compound; system; theory; remark; r(B-Cl) [Å]; shortest B–O bond length to the surface [Å]; largest B(adsorbate)–O(surface) bond distance [Å]; height above the topmost non-hydrogen atom of the adsorbate-free surface [Å]
amorphous SiO2 with 4.1 OH per nm²; "B atom (in BCl; bonded to Cl, and to 2 O of the surface) of the adsorbed product of the step O-H* + O-BCl2* → (O)2BCl* + HCl (earlier: BCl3 binds at O-H and loses Cl as HCl), coverage 0.69 per nm²"; r2SCAN+rVV10; "one small patch, and a learned potential made the glass; the surface is metastable, as it has a lower form; the product may have lower forms"; 1.76; 1.34; 1.35; 0.2